When Sr8CaP6 [R-3] is calculated with r²SCAN+rVV10, the field gradient Vzz (Ca) is 1.55 ×10²¹ V/m², the field gradient's asymmetry (Ca) is 0.00, the quadrupole coupling size (Ca) is 1.53 MHz, the highest NQR line (Ca) is 0.327 MHz, the field gradient Vzz (P) is 0.85 ×10²¹ V/m² and the field gradient's asymmetry (P) is 0.13.
We ran r²SCAN+rVV10 on Ba8As4OF2 [#139] and found that its mean Bader basin volume (Ba) is 28.4 Å³, its mean Bader basin volume (As) is 48.8 Å³, its mean Bader basin volume (O) is 15.6 Å³ and its mean Bader basin volume (F) is 13.1 Å³.
In experiments on MgAl2O4 (Fd-3m), the electronic permittivity is 3 (from n squared). In experiments on MgAl2O4 (spinel, Fd-3m), the refractive index is 1.718 (at 589 nm). We ran r²SCAN shifted to the HSE06 gap on MgAl2O4 [#8] and found that its refractive index at long wavelengths is 1.67, its electronic permittivity is 2.80, its refractive index at 589 nm is 1.68, its birefringence at long wavelengths is 0.001, its birefringence at 589 nm is 0.001 and its Abbe number is 77.
We ran r²SCAN on ZrPtSb [#62] and found that its states at the Fermi level per eV per atom of its element (Zr 4d) is 1.28, its states at the Fermi level per eV per atom of its element (Pt 5d) is 0.40, its states at the Fermi level per eV per atom of its element (Sb 5s) is 0.025 and its states at the Fermi level per eV per atom of its element (Sb 5p) is 0.22.